the Boltzmann equation for a metal (r2SCAN, scaled by Ziman's formula, with PBEsol's spin-orbit correction) predicts that Ac4N3 (R-3m, no. 166) has a phonon contribution to the resistivity at 77 K from Ziman's formula with the r2SCAN functional and any spin-orbit coupling (SOC) correction of 9.93 μΩ-cm.
the Boltzmann equation for a metal (r2SCAN, scaled by Ziman's formula, with PBEsol's spin-orbit correction) gives LiMgPdSn (F-43m, no. 216) a phonon contribution to the resistivity at 77 K from Ziman's formula with the r2SCAN functional and any spin-orbit coupling (SOC) correction of 1.51 μΩ-cm.
the Boltzmann equation for a metal (r2SCAN, scaled by Ziman's formula, with PBEsol's spin-orbit correction) predicts that Y2Pt2In (P4/mbm, no. 127) has a phonon contribution to the resistivity at 77 K from Ziman's formula with the r2SCAN functional and any spin-orbit coupling (SOC) correction of 10.36 μΩ-cm.
the Boltzmann equation for a metal (r2SCAN, scaled by Ziman's formula, with PBEsol's spin-orbit correction) predicts that HfTaN (P3m1) (spin-orbit: if heavy) has a phonon contribution to the resistivity at 77 K from Ziman's formula with the r2SCAN functional and any spin-orbit coupling (SOC) correction of 2.58 μΩ-cm.
the Boltzmann equation for a metal (r2SCAN, scaled by Ziman's formula, with PBEsol's spin-orbit correction) gives TaVP (Pnma, no. 62) a phonon contribution to the resistivity at 77 K from Ziman's formula with the r2SCAN functional and any spin-orbit coupling (SOC) correction of 5.18 μΩ-cm.
the Boltzmann equation for a metal (r2SCAN, scaled by Ziman's formula, with PBEsol's spin-orbit correction) gives LaIrPO (P4/nmm, no. 129) a phonon contribution to the resistivity at 77 K from Ziman's formula with the r2SCAN functional and any spin-orbit coupling (SOC) correction of 6.64 μΩ-cm.
the Boltzmann equation for a metal (r2SCAN, scaled by Ziman's formula, with PBEsol's spin-orbit correction) predicts that Mg2Pt (I4/mcm, no. 140) has a phonon contribution to the resistivity at 77 K from Ziman's formula with the r2SCAN functional and any spin-orbit coupling (SOC) correction of 1.85 μΩ-cm.
the Boltzmann equation for a metal (r2SCAN, scaled by Ziman's formula, with PBEsol's spin-orbit correction) predicts that tetragonal WSi2 has a phonon contribution to the resistivity at 77 K from Ziman's formula with the r2SCAN functional and any spin-orbit coupling (SOC) correction of 1.03 μΩ-cm.
the Boltzmann equation for a metal (r2SCAN, scaled by Ziman's formula, with PBEsol's spin-orbit correction) predicts that CaAuSn (Imm2) has a phonon contribution to the resistivity at 77 K from Ziman's formula with the r2SCAN functional and any spin-orbit coupling (SOC) correction of 7.21 μΩ-cm.
the Boltzmann equation for a metal (r2SCAN, scaled by Ziman's formula, with PBEsol's spin-orbit correction) gives SrLa2Te3 (P-3m1) a phonon contribution to the resistivity at 77 K from Ziman's formula with the r2SCAN functional and any spin-orbit coupling (SOC) correction of 15.20 μΩ-cm.
the Boltzmann equation for a metal (r2SCAN, scaled by Ziman's formula, with PBEsol's spin-orbit correction) gives BaHg2Sn2 (P4/nmm, no. 129) (spin-orbit: if heavy) a phonon contribution to the resistivity at 77 K from Ziman's formula with the r2SCAN functional and any spin-orbit coupling (SOC) correction of 14.73 μΩ-cm.
the Boltzmann equation for a metal (r2SCAN, scaled by Ziman's formula, with PBEsol's spin-orbit correction) predicts that Zr5NiSn3 (P63/mcm, no. 193) has a phonon contribution to the resistivity at 77 K from Ziman's formula with the r2SCAN functional and any spin-orbit coupling (SOC) correction of 33.34 μΩ-cm.